LDA (VWN) gives alpha-SnSe (Pnma) (+3.6% shear strain between [100] and [010]) a hole effective mass (harmonic mean over directions) of 0.297 m0. In the lab, unstrained SnSe (orthorhombic, distorted NaCl, Pnma) shows a hole mass of 0.15 m_e.
mBJ predicts that Y₄SiO₈ (C2/m) (at 3 GPa) (remark: doubtful) has a hole effective mass (harmonic mean over directions) of 6.668 m0.
DFT (LDA) gives ZnCdSr₂O₂S₂ (P3m1) a hole effective mass (harmonic mean over directions) of 0.559 m0.
WC predicts that B2SbAs (Cm) (+3% uniaxial strain along [100]) has a hole effective mass (harmonic mean over directions) of 0.274 m0, an E(ε) − E(0) of 10.13 meV atom⁻¹ and a uniaxial tensile stress (negative in compression) of 6.650 GPa.